Computed values

Compound  System  Functional  Remark  Standard Gibbs free energy change at 25 °C [kJ/mol]
aqueous conversion of [Co(C3H3O4)(H2O)5]⁺ (octahedral, quartet, ligand bound by 1 carboxyl O, protonated at carboxyl O) to [Co(C3H3O4)(H2O)4]⁺ (octahedral, quartet, ligand bound by 2 carboxyl O, protonated at carboxyl O)  balanced by liquid water; ligand, in any protonation state: malonate  ωB97M-V/SMD//B3LYP-D4 with no outer waters  not checked against measurements  2.7
aqueous conversion of [Hf(NO3)(OH)(H2O)5]²⁺ (dodecahedral, singlet, ligand bound by 2 O) to [Hf(NO3)(OH)(H2O)4]²⁺ (pentagonal bipyramidal, singlet, ligand bound by 2 O)  balanced by liquid water; ligand, in any protonation state: nitrate  PBE0-D3(BJ)/SMD//B3LYP-D4 with no outer waters  not checked against measurements  -9.5
aqueous conversion of [Cu(N2H4)(H2O)3]⁺ (tetrahedral, singlet, ligand bound by 1 amine N) to [Cu(N2H4)(H2O)2]⁺ (T-shaped, singlet, ligand bound by 1 amine N)  balanced by liquid water; ligand, in any protonation state: hydrazine  ωB97M-V/SMD//B3LYP-D4 with 12 explicit outer waters and a learned potential's vibrations  not checked against measurements; unsure by about 10 kJ/mol  5.0
aqueous conversion of [Ta(C4H4O5)(OH)3(H2O)] (distorted octahedral, singlet, ligand bound by 1 alcohol O and 1 carboxyl O, protonated at carboxyl O) to [Ta(C4H4O5)(OH)3] (octahedral, singlet, ligand bound by 1 alcohol O and 2 carboxyl O, protonated at carboxyl O)  balanced by liquid water; ligand, in any protonation state: L-malate  PBE0-D3(BJ)/SMD//B3LYP-D4 with no outer waters  not checked against measurements  -2.2
aqueous conversion of [Cu(C5H8NO2)(H2O)] (distorted T-shaped, singlet, ligand bound by 1 amine N and 1 carboxyl O) to [Cu(C5H8NO2)(H2O)2] (seesaw, singlet, ligand bound by 1 amine N and 1 carboxyl O)  balanced by liquid water; ligand, in any protonation state: L-prolinate  r2SCAN-D4/SMD//B3LYP-D4 with no outer waters  not checked against measurements  14.2
the aqueous conversion of [Co(C2H4NO2)(H2O)4]²⁺ (octahedral, singlet, ligand bound by 1 amine N and 1 carboxyl O) to [Co(C2H4NO2)(H2O)5]²⁺ (octahedral, quintet, ligand bound by 1 carboxyl O)  balanced by liquid water; ligand, in any protonation state: glycinate  PBE0-D3(BJ)/SMD//B3LYP-D4 with no outer waters  not checked against measurements  18.5
the aqueous conversion of [Cu(C5H7NO4)(H2O)]⁻ (T-shaped, singlet, ligand bound by 1 amine N and 1 carboxyl O) to [Cu(C5H7NO4)(H2O)2]⁻ (T-shaped, singlet, ligand bound by 1 amine N)  balanced by liquid water; ligand, in any protonation state: L-glutamate  ωB97M-V/SMD//B3LYP-D4 with 12 explicit outer waters and a learned potential's vibrations  not checked against measurements; unsure by about 10 kJ/mol  11.0
aqueous conversion of [La(C2H3O2)(H2O)8]²⁺ (tricapped trigonal prismatic, singlet, ligand bound by 1 carboxyl O) to [La(C2H3O2)(H2O)7]²⁺ (tricapped trigonal prismatic, singlet, ligand bound by 2 carboxyl O)  balanced by liquid water; ligand, in any protonation state: acetate  LC-ωPBE-D3(BJ)/SMD//B3LYP-D4 with no outer waters  not checked against measurements  -11.1
the aqueous conversion of [FeCl2(OH)(H2O)]⁻ (distorted tetrahedral, quintet) to [FeCl2(OH)(H2O)2]⁻ (trigonal bipyramidal, quintet)  balanced by liquid water  r2SCAN-D4/SMD//B3LYP-D4 with no outer waters  not checked against measurements  2.3
the aqueous conversion of [Cu(C2H6O7P2)(H2O)3] (square pyramidal, doublet, ligand bound by 2 phosphoryl O, protonated at alcohol O and phosphoryl O ×2) to [Cu(C2H6O7P2)(H2O)4] (octahedral, doublet, ligand bound by 2 phosphoryl O, protonated at alcohol O and phosphoryl O ×2)  balanced by liquid water; ligand, in any protonation state: 1-hydroxyethane-1,1-diphosphonate  r2SCAN-D4/SMD//B3LYP-D4 with no outer waters  not checked against measurements  5.4
aqueous conversion of [Pb(C2O4)(H2O)2] (distorted seesaw, singlet, ligand bound by 2 carboxyl O) to [Pb(C2O4)(H2O)3] (square pyramidal, singlet, ligand bound by 2 carboxyl O)  balanced by liquid water; ligand, in any protonation state: oxalate  PBE0-D3(BJ)/SMD//B3LYP-D4 with no outer waters  not checked against measurements  5.7
aqueous conversion of [WO(C4H4O5)(OH)2] (distorted octahedral, singlet, ligand bound by 1 alcohol O and 2 carboxyl O, protonated at carboxyl O) to [WO2(C4H5O5)(OH)(H2O)] (octahedral, singlet, ligand bound by 1 alcohol O and 1 carboxyl O, protonated at carboxyl O ×2)  balanced by liquid water; ligand, in any protonation state: L-malate  r2SCAN-D4/SMD//B3LYP-D4 with no outer waters  not checked against measurements  15.1
aqueous conversion of [Cu(H2PO4)2(H2O)4] (octahedral, doublet, ligand bound by 2 phosphoryl O, protonated at phosphoryl O ×4) to [Cu(H2PO4)2(H2O)3] (square pyramidal, doublet, ligand bound by 2 phosphoryl O, protonated at phosphoryl O ×4)  balanced by liquid water; ligand, in any protonation state: phosphate  r2SCAN-D4/SMD//B3LYP-D4 with no outer waters  not checked against measurements  -3.4
the aqueous conversion of [Ti(C6H5O2)(OH)(H2O)4]²⁺ (octahedral, singlet, ligand bound by 1 phenolic O, protonated at phenolic O) to [TiO(C6H6O2)(H2O)4]²⁺ (octahedral, singlet, ligand bound by 1 phenolic OH, protonated at coordinated phenolic O and phenolic O)  balanced by liquid water; ligand, in any protonation state: catecholate  ωB97M-V/SMD//B3LYP-D4 with 12 explicit outer waters and a learned potential's vibrations  not checked against measurements; unsure by about 10 kJ/mol  25.0
aqueous conversion of [In(HO2)2(H2O)5]⁺ (capped octahedral, singlet, ligand bound by 2 O, protonated at O ×2) to [In(HO2)2(H2O)4]⁺ (octahedral, singlet, ligand bound by 2 O, protonated at O ×2)  balanced by liquid water; ligand, in any protonation state: peroxide  PBE0-D3(BJ)/SMD//B3LYP-D4 with no outer waters  not checked against measurements  -24.0
aqueous conversion of [WO2(O2)(OH)]⁻ (trigonal bipyramidal, singlet, ligand bound by 2 O) to [WO2(O2)(OH)(H2O)]⁻ (octahedral, singlet, ligand bound by 2 O)  balanced by liquid water; ligand, in any protonation state: peroxide  ωB97M-V/SMD//B3LYP-D4 with 12 explicit outer waters and a learned potential's vibrations  not checked against measurements; unsure by about 10 kJ/mol  11.0
the aqueous conversion of [Fe(C2H4NO2)(OH)(H2O)3]⁺ (octahedral, sextet, ligand bound by 1 amine N and 1 carboxyl O) to [Fe(C2H4NO2)(OH)(H2O)2]⁺ (square pyramidal, sextet, ligand bound by 1 amine N and 1 carboxyl O)  balanced by liquid water; ligand, in any protonation state: glycinate  ωB97M-V/SMD//B3LYP-D4 with no outer waters  not checked against measurements  17.4
aqueous conversion of [La(NH3)(OH)(H2O)7]²⁺ (tricapped trigonal prismatic, singlet) to [La(NH3)(OH)(H2O)6]²⁺ (square antiprismatic, singlet)  water gained or lost referenced to the liquid  ωB97M-V/SMD//B3LYP-D4 with no outer waters  not checked against measurements  -10.4
the aqueous conversion of [LaF(H2O)8]²⁺ (tricapped trigonal prismatic, singlet) to [LaF(H2O)7]²⁺ (dodecahedral, singlet)  balanced by liquid water  ωB97M-V/SMD//B3LYP-D4 with 12 explicit outer waters and a learned potential's vibrations  not checked against measurements; unsure by about 10 kJ/mol  30.0
aqueous conversion of [Ta(NO2)(OH)4(H2O)] (distorted octahedral, singlet, ligand bound by 1 O) to [Ta(NO2)(OH)4] (octahedral, singlet, ligand bound by 2 O)  balanced by liquid water; ligand, in any protonation state: nitrite  LC-ωPBE-D3(BJ)/SMD//B3LYP-D4 with no outer waters  not checked against measurements  8.6
the aqueous conversion of [Zn(C2H8N2)2(H2O)2]²⁺ (octahedral, singlet, ligand bound by 4 amine N) to [Zn(C2H8N2)2]²⁺ (tetrahedral, singlet, ligand bound by 4 amine N)  balanced by liquid water; ligand, in any protonation state: ethylenediamine  ωB97M-V/SMD//B3LYP-D4 with 12 explicit outer waters and a learned potential's vibrations  not checked against measurements; unsure by about 10 kJ/mol  21.0
the aqueous conversion of [Cu(CN)(H2O)3] (roughly tetrahedral, singlet, ligand bound by 1 C) to [Cu(CN)(H2O)2] (trigonal planar, singlet, ligand bound by 1 C)  balanced by liquid water; ligand, in any protonation state: cyanide  r2SCAN-D4/SMD//B3LYP-D4 with no outer waters  not checked against measurements  -1.2
aqueous conversion of [Ta(O2)(OH)4(H2O)]⁻ (distorted pentagonal bipyramidal, singlet, ligand bound by 2 O) to [TaO(O2)(OH)2(H2O)]⁻ (octahedral, singlet, ligand bound by 2 O)  balanced by liquid water; ligand, in any protonation state: peroxide  PBE0-D3(BJ)/SMD//B3LYP-D4 with no outer waters  not checked against measurements  3.2
aqueous conversion of [CeCl2(H2O)7]⁺ (capped square antiprismatic, doublet) to [CeCl2(H2O)5]⁺ (capped trigonal prismatic, doublet)  water gained or lost referenced to the liquid  LC-ωPBE-D3(BJ)/SMD//B3LYP-D4 with no outer waters  not checked against measurements  -5.0